r2SCAN gives an O atom (bonded to 2 In and 2 Zn; 3.24 Å from the defect) at an O vacancy holding one H (charge +1; as H on metal; the missing O was bonded to 3 In and 1 Ga; nearest metals Ga at 1.8 Å, In at 2.2 Å, In at 2.3 Å, In at 2.3 Å and In at 3.4 Å) in amorphous In-Ga-Zn oxide (In:Ga:Zn = 5:1:3) (remark: not checked against measurements; a learned potential made the glass; without the cell's charged background, about 0.2 eV higher per unit of positive charge; with the core hole its sign may differ) an O 1s binding energy shift in the initial-state approximation, relative to the O mean in the pristine film of -0.12 eV and an initial-state oxygen 1s core-electron binding energy minus that of the same atom without the defect of 0.07 eV.
harmonic transition-state theory on RPBE//rev-vdW-DF2 gives CHNH_ad → HCN_ad + H_ad on PtSi (011) (Si-terminated, axes b < a < c) a log10 of the rate constant of the forward reaction in s⁻¹ at 200 °C of 3.4, a log10 of the rate constant of the forward reaction in s⁻¹ at 300 °C of 5.3, a log10 of the rate constant of the forward reaction in s⁻¹ at 400 °C of 6.7 and a log10 of the reverse rate constant in s⁻¹ at 300 °C, per site at unit coverages of 2.2.
HSE06-D3(BJ)//r2SCAN+rVV10 predicts that the etch step (*O)2ZrF2 + H2O(g) → (*O)ZrF2(OH)···*OH (H2O adding across the Zr-O back bond; once the site has reacted with 1 HF; Zr in place of the reacting Si atom; the site also has a dative bond to *OH) on (101) surface of α-cristobalite SiO₂ with a single-silanol density of 4.9 nm⁻² (in-plane cell area of 1.63 nm²) has a calculated Eg of the thin slab before reaction, surface states included of 7.48 eV, a slab HOMO energy vs. vacuum before the reaction step of -9.22 eV, a vacuum-referenced lowest unoccupied eigenvalue of the slab prior to the step of -1.73 eV, a calculated thin-slab band gap including surface states at the transition state of 7.32 eV and a calculated HOMO–LUMO gap of the thin slab with the reaction products adsorbed, including surface states of 7.37 eV.
PBEsol (partly with r2SCAN force constants) + T-matrix and Boltzmann transport gives lithium at an interstitial site (Liᵢ) in indium gallium zinc oxide [No. 160] (ordered structure, +1 charge state, defect concentration 1×10²⁰ cm⁻³, electron-phonon scattering neglected) (remark: the same calculation in r2SCAN missed its lab check on dopants that give free carriers; the defect's scattering is probably a little low; the real, disordered material conducts heat much less well) an average rate of phonon scattering by defects at 0.5 THz of 0.013 ns⁻¹, an average rate of phonon scattering by defects at 1 THz of 0.21 ns⁻¹, an average rate of phonon scattering by defects at 1.5 THz of 1.3 ns⁻¹, an average rate of phonon scattering by defects at 2 THz of 4.7 ns⁻¹, an average rate of phonon scattering by defects at 3 THz of 52 ns⁻¹ and an average rate of phonon scattering by defects at 4 THz of 57 ns⁻¹.
HSE06 gives Nb5Si3B [P63/mcm] (r2SCAN structure) an areal ballistic conductance for transport normal to the (0001) plane of 0.490 ×10¹⁵ S/m², an areal ballistic conductance for transport normal to the (101̄0) plane of 0.421 ×10¹⁵ S/m², an areal ballistic conductance for transport normal to the (112̄0) plane of 0.427 ×10¹⁵ S/m² and an areal ballistic conductance for transport normal to the (101̄1) plane of 0.464 ×10¹⁵ S/m².
r2SCAN gives a nitrogen substitutional on oxygen neighboring a magnesium substitutional on hafnium (NO–MgHf) in hafnium oxide [No. 29] (most favourable atomic arrangement for each defect charge) (remark: the supercell may bias an open shell's anisotropy; not checked against measurements) a lowest principal elastic dipole moment at charge +2 and EF = Ev (positive sign: defect expands the lattice) of -2.4 eV, an intermediate principal value of the force dipole tensor (elastic dipole, positive for dilation of the crystal) in the +2 charge state, EF at the valence band top of 4.4 eV and a P1 in the +2 charge state for EF = Ev (elastic dipole principal values ordered P1 ≥ P2 ≥ P3, positive for dilatation of the crystal) of 12.1 eV.
optB88-vdW//r2SCAN+rVV10 predicts that the reaction [C7H5O]* + HfCp(NMe2)3 → NMe2* + [C7H5O]Hf(C5H5)(NMe2)2* (HfCp(NMe2)3 = (cyclopentadienyl)tris(dimethylamido)hafnium) at a full inhibitor layer of benzaldehyde (bound by benzaldehyde → C7H5O* + ½ H2; 2.5 per nm²) on pristine Ru(0001) (supercell area of 1.57 nm²) (remark: not checked against measurements; a surface atom is drawn up, over an unknown barrier) has an energy of the adsorbed products relative to the separated reactants of 0.56 eV.
ωB97M-V//ωB97X-D3(BJ) predicts that gaseous Ir(cyclo[C(CH2)CHCHCHCH])(cod) (cod: 1,5-cyclooctadiene) has a ground-state multiplicity of 2.
r2SCAN predicts that a vacancy on the phosphorus sublattice neighboring a nitrogen substitutional on phosphorus (VP–NP) in zinc-blende indium phosphide [No. 216] (charge +3, Cs symmetry, atom: the defect's N, with 4 In as neighbours) has an Einstein frequency along the stiffest axis (all other atoms fixed) of 489 cm-1, an Einstein wavenumber along the intermediate principal axis (all other atoms fixed) of 426 cm-1 and an Einstein wavenumber along the softest principal axis (all other atoms fixed) of 383 cm-1.
r2SCAN-D4/SMD//B3LYP-D4 gives the aqueous cleavage of the Si-O bond of Si(CH3)3-OSiH3 (a cluster model of a low-k organosilicate) by acid hydrolysis with H3O⁺ (3 further explicit waters, etchant at 1 mol/L, direct path with no adduct) (remark: this method missed its lab check; the change with temperature is unreliable; probably too high, as the hydronium must stay beside the bond) a log10(k_Eyring/s⁻¹) per bond at 80 °C with 1 mol/L etchant of -3.4 and a log10(k_Eyring/s⁻¹) per bond at 160 °C with 1 mol/L etchant of -1.8.
ωB97M-V//PBE0-D3(BJ) in PySCF predicts that the gas-phase reaction ReF6 + H2O → ReF5(OH) + HF (remark: not checked against measurements; spin-orbit coupling is treated only roughly; the barrier from the reactants' complex may be much higher) has an enthalpy of activation, ΔH‡, at T = 298 K for a single step, with separated reactants as the zero of enthalpy of 62.3 kJ/mol.
transition-state theory on ωB97M-V//PBE0-D3(BJ) predicts that the gas-phase reaction Sc(NEtMe)3 + NH3 → Sc(NH2)(NEtMe)2 + HNEtMe (remark: not checked against measurements; the saddle lies below the separated products; the reactants first form a complex; the barrier from the reactants' complex may be much higher) has a common logarithm of the pseudo-unimolecular rate constant in s⁻¹ at 400 °C with the co-reactant at 100 Pa of 6.6.
optB88-vdW//rev-vdW-DF2 predicts that SiCl₂CH₃(ads) → SiClCH₃(ads) + Cl(ads) on CoSi(100) with mixed Co/Si termination (remark: the same calculation in rev-vdW-DF2 missed its lab check; the top lies below the separated reactants or products) has a barrier height from the adsorbed reactant to the transition state of 0.14 eV.
transition-state theory with Eckart tunneling on ωB97M-V//ωB97X-D3(BJ) predicts that the gas-phase ligand exchange SiH3N(CH3)2 + Al(N(CH3)2)3 → SiH2(N(CH3)2)2 + AlH(N(CH3)2)2 (remark: not checked against measurements; a lower saddle may exist; overstated, as the saddle lies below the reactants) has a common logarithm of the high-pressure limiting rate coefficient in cm³ molecule⁻¹ s⁻¹ at 100 °C of -17.0, a common logarithm of the high-pressure limiting rate coefficient in cm³ molecule⁻¹ s⁻¹ at 200 °C of -17.0, a common logarithm of the high-pressure limiting rate coefficient in cm³ molecule⁻¹ s⁻¹ at 300 °C of -17.0 and a common logarithm of the high-pressure limiting rate coefficient in cm³ molecule⁻¹ s⁻¹ at 400 °C of -17.0.
LAK on r2SCAN geometries gives a Zn atom (neighbours O at 2.03, 2.06, 2.14 and 2.16 Å; H at 1.64 Å; nearest metal Zn at 2.62 Å; 1.64 Å from the defect) at interstitial H (charge -1; as H on metal; nearest metals Zn at 1.6 Å, Zn at 1.7 Å, Zn at 2.7 Å, Zn at 2.7 Å and Zn at 2.8 Å) in a-In-Zn-O (cation ratio In:Zn = 1:5) (remark: such values missed their lab check; a learned potential made the glass; usually not the lowest form at this charge) a QCC C_Q for Zn-67 of 30.2 MHz and an asymmetry parameter η of the electric field gradient tensor of 0.44.
PBEsol ΔSCF on r2SCAN+rVV10 geometries gives an N atom (bonded to O and N, and to Si of the surface) of intact adsorbed N2O on adsorbate-free Si(100) with buckled Si-Si dimers in a p(2×2) arrangement (at a coverage of 0.85/nm²) (remark: at best metastable, as a reacted form is lower; less sure, as electrons probably drifted into a level that the hole pulls down) a N 1s binding energy (referenced to the vacuum level of the adsorbate-free surface, calibrated to one measured line) of 406.80 eV.
ωB97M-V/SMD//B3LYP-D4 gives the third transition state in the aqueous cleavage of the Zn-O bond of Zn(OH)(H2O)2-OGa(OH)2(H2O) (a cluster model of an oxide of In, Ga, Zn or Sn, such as IGZO or ITO) by oxalic acid (3 further explicit waters, etchant at 1 mol/L, a path on which the metal first binds the new group; at this point: H transfer) (remark: a structure keeps a stray imaginary mode) a Zn-O Wiberg bond order (bond to the leaving group) of 0.13, an IAO-derived charge of the zinc center of 1.57 e and a partial charge on the leaving oxygen from intrinsic atomic orbital analysis of -0.94 e.
r2SCAN + a Boltzmann size-effect model predicts that NbRh₃ [No. 221] ((001) surface orientation, [100] transport direction, no grain boundaries, purely diffuse surface scattering) (remark: not checked against measurements; its bulk resistivity comes from a calculation that missed its lab check) has a square-wire resistivity at 295 K and 5 nm linewidth of 26.9 micro-ohm cm, a square-wire resistivity at 295 K and 10 nm linewidth of 17.7 micro-ohm cm and a square-wire resistivity at 295 K and 20 nm linewidth of 13.0 micro-ohm cm.
transition-state theory on optB88-vdW//r2SCAN+rVV10 predicts that the reaction MoCl5 → MoCl5* (between the inhibitors) at a full inhibitor layer of iodoethane (bound by EtI → C2H4* + I* + ½ H2; 2.7 per nm²) on bare W(110) (1.48 nm² cell, gas at 10 Pa) (remark: not checked against measurements; from a constrained structure, not a true saddle; the inhibitors move aside, over an unknown barrier; the top may be a constrained point on the way into the layer; with estimated vibrations) has a base-10 logarithm of the reverse rate coefficient in s⁻¹ at 400 °C of 7.8.
HSE06 predicts that oxygen at an interstitial site neighboring an oxygen substitutional on nitrogen (Oᵢ–O_N) in beta-silicon nitride (charge 0, spin 1/2, on the N site with 3 Si at a mean 1.73 Å, about Cs symmetry, nucleus: Si with 1 O at 1.64 Å and 3 N at 1.71 to 1.73 Å, part of the defect, 1.64 Å from the atom with the most spin) (remark: the isotropic part lacks core polarization) has a ²⁹Si principal hyperfine coupling constant (smallest in magnitude) of 18.7 MHz, an intermediate-magnitude principal value of the ²⁹Si hyperfine tensor of 20.7 MHz and a ²⁹Si HF tensor principal value Aii (largest in magnitude) of 20.8 MHz.
HSE06-D3(BJ)//r2SCAN+rVV10 gives bis(dimethylamino)dimethylsilane adsorbed on non-crystalline Ta₂O₅ with 4.7 surface OH groups per square nanometer (supercell area of 1.27 nm²) (remark: not checked against measurements; one patch of a glass that a learned potential made; the slab has a lower form) a molecular adsorption energy (negative if bound) of -1.48 eV.
optB88-vdW//rev-vdW-DF2 predicts that the reaction CH2OH* → CHOH* + H* on Al/Rh-terminated RhAl(110) (remark: not checked against measurements) has a reaction energy relative to isolated adsorbed species, without coadsorbate interactions of 0.24 eV.
r2SCAN+rVV10 predicts that a short-circuited LaNiO₃(001)/Hf₀.₅Zr₀.₅O₂(001)/LaNiO₃(001) capacitor with a polar Pca2_1 film and NiO₂-terminated electrodes (8 cation planes thick, ordered alloy, cubic perovskite LaNiO3 strained to fit the film, abrupt single-domain model, polarization counted from cubic fluorite) (remark: not checked against measurements; the electrode is strained by up to 6.2%; an electrode reconstructed; a band edge is near the Fermi level in r2SCAN+rVV10, so carriers may spill into the film) has a P⊥(mid-film)/P⊥(bulk) of 95 %.
r2SCAN predicts that an oxygen self-interstitial neighboring a gallium substitutional on indium (Oᵢ–Ga_In) in bixbyite indium oxide (charge state 0, at the In site coordinated by 6 O at 2.13–2.23 Å) (remark: such values missed their lab check) has an initial-state O 1s core-level binding energy shift relative to the pristine crystal for an atom 1.0 Å from the defect center of 1.21 eV, an initial-state chemical shift of the oxygen 1s binding energy, referenced to the perfect host, for the atom with the 3rd highest value among 3 distinct kinds located 2.1 Å from the centre of the defect of -0.12 eV, an O 1s BE shift vs. defect-free bulk in the initial-state approximation (single atom 2.1 Å from the defect centre, 2nd highest in value of 3 environments at this distance) of -0.05 eV, an initial-state O 1s ΔBE referenced to the defect-free host (1 atom, distance to defect center 2.1 Å, algebraic maximum over 3 nonequivalent sites at that distance) of 1.79 eV, an initial-state O 1s core-level binding energy shift relative to the pristine crystal for an atom 2.3 Å from the defect center of -0.09 eV and an initial-state O 1s core-level binding energy shift relative to the pristine crystal for an atom 2.4 Å from the defect center of 0.11 eV.